r2SCAN meta-GGA predicts that Ba2Ag(BO3)2 (space group No. 12) has a hole mass along the b-axis of 0.30 mₑ. r2SCAN+rVV10 predicts that the barium bismuth indium sulfide Ba2BiInS5 (space group No. 36) has an a-axis hole effective mass of 0.72 mₑ, a hole eff. mass (c direction) of 0.90 mₑ and a hole mass along the b-axis of 2.3 mₑ. r2SCAN meta-GGA gives the rubidium strontium tantalum oxide Rb3Sr2TaO6 (space group No. 12) a hole effective mass at 4° from the a axis of 3.4 mₑ, a hole mass along the b-axis of 4.8 mₑ and an effective hole mass along a direction tilted 4° from the normal to the a–b plane of 9.2 mₑ. r2SCAN+rVV10 predicts that Rb2BiHBr6 (space group No. 8) has an effective hole mass along a direction tilted 16° from the normal to the a–b plane of 1.1 mₑ, a hole effective mass at 16° from the a axis of 1.4 mₑ and a hole mass along the b-axis of 8.4 mₑ. r2SCAN meta-GGA gives the lanthanum titanium oxide La4Ti3O12 (space group No. 2) a hole effective mass at 5° from the b axis of 2.3 mₑ, a m* of holes at 4° from the normal to (100) of 4.6 mₑ and a hole eff. mass (c direction) of 7.5 mₑ. r2SCAN+rVV10 gives RbC2N2I3 (space group Pmmn) a hole eff. mass (c direction) of 0.98 mₑ and a hole mass along the b-axis of 31 mₑ. r2SCAN meta-GGA gives Cs2Pd4U6S17 (space group P4/mnc) an effective mass of holes in the a–b plane of 3.3 mₑ and a hole eff. mass (c direction) of 3.2 mₑ. r2SCAN+U gives Fe2TiO4 (iron orthotitanate) (space group No. 15) a m_h* (14° from c) of 2.5 mₑ, a hole mass along the b-axis of 6.5 mₑ and a m* of holes at 14° from the normal to (100) of 19 mₑ. r2SCAN+rVV10 predicts that the francium holmium sulfide FrHo5S8 (space group No. 12) has an effective mass of holes normal to the (100) plane of 0.97 mₑ, a hole mass along the b-axis of 1.0 mₑ and a hole eff. mass (c direction) of 3.7 mₑ. r2SCAN+rVV10 predicts that TlCaVS4 (space group P21/m) has a hole mass along the b-axis of 0.46 mₑ, a hole effective mass at 4° from the a axis of 2.7 mₑ and an effective hole mass along a direction tilted 4° from the normal to the a–b plane of 7.1 mₑ. r2SCAN meta-GGA gives the rubidium sodium bismuth oxide RbNaBi2O4 (space group No. 5) a m_h* (10° from c) of 0.92 mₑ, a hole mass along the b-axis of 3.3 mₑ and a m* of holes at 10° from the normal to (100) of 7.2 mₑ. r2SCAN+rVV10 predicts that Rb3Tb2TmTe6 (space group C2/m) has a hole mass along the b-axis of 0.37 mₑ, an a-axis hole effective mass of 0.37 mₑ and a m_h* (⊥ ab plane) of 2.5 mₑ. r2SCAN+U gives Mg(VO)2(PO4)2 (space group No. 5) a hole mass along the b-axis of 3.9 mₑ, a m_h* (5° from c) of 5.0 mₑ and a m* of holes at 5° from the normal to (100) of 19 mₑ. r2SCAN meta-GGA gives the strontium terbium protactinium oxide Sr2TbPaO6 (space group No. 14) a hole mass along the b-axis of 1.4 mₑ, a hole effective mass at 4° from the a axis of 1.7 mₑ and an effective hole mass along a direction tilted 4° from the normal to the a–b plane of 3.3 mₑ. r2SCAN meta-GGA predicts that La4MgSi3O13 (space group No. 173) has a hole eff. mass (c direction) of 2.1 mₑ. r2SCAN meta-GGA gives rippite (KNbSi2O7) an effective mass of holes in the a–b plane of 4.5 mₑ and a hole eff. mass (c direction) of 1.6 mₑ. r2SCAN+rVV10 gives the cesium silver iodide Cs4AgI3 (space group No. 65) a hole eff. mass (c direction) of 1.5 mₑ and a hole mass along the b-axis of 18 mₑ. r2SCAN meta-GGA gives the zinc aluminum oxide ZnAl10O16 (space group No. 160) an effective mass of holes in the a–b plane of 6.5 mₑ and a hole eff. mass (c direction) of 10 mₑ. r2SCAN meta-GGA gives the radium mercury tantalum oxide Ra3HgTa2O9 (space group No. 164) an effective mass of holes in the a–b plane of 0.85 mₑ and a hole eff. mass (c direction) of 0.88 mₑ. r2SCAN meta-GGA predicts that the potassium copper uranium sulfide K2Cu2US4 (space group No. 12) has a hole mass along the b-axis of 0.63 mₑ. r2SCAN meta-GGA predicts that Ba2Mn2OSe2F2 (space group No. 139) has an effective mass of holes in the a–b plane of 1.7 mₑ. r2SCAN+rVV10 gives C19H14O4 (space group No. 2) an effective hole mass 4° away from the [1−11] direction of 3.2 mₑ and a hole effective mass at 22° from the a axis of 9.3 mₑ. r2SCAN meta-GGA gives the lithium yttrium manganese sulfide LiY2MnS5 (space group No. 36) a hole eff. mass (c direction) of 1.5 mₑ, an a-axis hole effective mass of 2.0 mₑ and a hole mass along the b-axis of 10 mₑ. r2SCAN+rVV10 gives GaC4N2H4I3 (space group No. 2) a hole effective mass at 8° from the a axis of 0.97 mₑ and a m_h* (18° from c) of 5.5 mₑ.